| compound | case | functional | remark | Ni 2p3/2 BE (vs. E_F, one-point calibration to experiment) [eV] |
|---|---|---|---|---|
| clean NiSi(010) (Pnma setting, b the shortest axis) | surface Ni atom (bonded to 4 Si, and to Cl and W of the adsorbate; 0.3 Å above the adsorbate-free surface's top heavy atom) beside intact adsorbed WOCl4, coverage 0.89 × 10¹⁴ cm⁻² | PBEsol ΔSCF on r²SCAN+rVV10 geometries | its lab check passed, but had no case like this; the thin slab distorts; the surface is metastable, as it has a lower form; its calibration, in a metal, may not carry over; at best metastable, as a reacted form is lower | 852.97 |